DFT results

Ag2InF5 (Cmcm) was studied in SevenNet-0+D3(BJ) (machine-learned potential) (remark: without LO-TO splitting), where its ω_max(Γ) equals 473 cm-1. NbRh2Fe (P4/mmm) was studied in DFT-PBEsol (remark: without LO-TO splitting), where its ω_max(Γ) equals 226 cm-1. Within DFT-HSE06, WCo4Pt (F-43m) (remark: doubtful: the run may have ended in a false, metastable or unconverged electronic or spin state; without LO-TO splitting) is found to have an ω_max(Γ) of 324 cm-1. In9GaPb2 (P4/mmm) was studied in PET-OMat-S (machine-learned potential) (remark: doubtful: it relaxed to a cell whose proportions differ from the given one's by over 8%; without LO-TO splitting), where its ω_max(Γ) equals 101 cm-1. Al4NP2As (Pm) was studied in GFN1-xTB (tight binding) (remark: without LO-TO splitting), where its ω_max(Γ) equals 458 cm-1. Within rVV10, C8O4Te2 (Pnnm) (remark: without LO-TO splitting) is found to have an ω_max(Γ) of 1739 cm-1. Within MACE-MPA-0 (machine-learned potential), Fe2PtNi9 (P4/mmm) (remark: without LO-TO splitting) is found to have an ω_max(Γ) of 257 cm-1. AgHS (Pmc21) was studied in DFT-PBEsol (remark: without LO-TO splitting), where its ω_max(Γ) equals 2475 cm-1. Within SevenNet-l3i5 (machine-learned potential), Ga7AlP4Sb4 (R3m) (remark: without LO-TO splitting) is found to have an ω_max(Γ) of 396 cm-1. Within PET-OMat-S (machine-learned potential), Zr4NiPdP2 (Pm) (remark: without LO-TO splitting) is found to have an ω_max(Γ) of 333 cm-1. Within PET-OMat-S (machine-learned potential), HfNiGe (P-62m) (remark: without LO-TO splitting) is found to have an ω_max(Γ) of 253 cm-1. Sr2ZnBN3 (P4/mmm) was studied in MACE-MPA-0 (machine-learned potential) (remark: without LO-TO splitting), where its ω_max(Γ) equals 1745 cm-1.